DFT results

Within r²SCAN, Sc3GaO6 (R3) (biaxial ε_∥ = -3%, (11-20) plane) is found to have an E_strained − E_unstrained of 20.93 meV/atom and an average in-plane normal stress (+ tensile, − compressive) of -10.02 GPa.
Within LDA, B2 RuAl (Pm-3m) (-4.5% uniaxial strain along [001], other dimensions held) is found to have an electronic density of states near the Fermi level (within about 0.2 eV) of 0.707 states/eV per atom, a mean Fermi speed of 6.063 10⁵ m/s, an E_strained − E_unstrained of 31.64 meV/atom and a σ_uniaxial (tensile > 0) of -18.85 GPa.